Within rev-vdW-DF2, Nb in place of one Cu atom 3.7 Å below the Cu(110) surface is found to have a perpendicular height of niobium measured from the outermost atoms of the clean surface of -3.68 angstrom, an off-centre displacement of the niobium atom of 0.06 angstrom, a Nb–Cu NN distance of 2.58 angstrom, a partial charge on Nb from Bader analysis of 0.96 e and a maximum atomic displacement d_max in the host of 0.15 angstrom.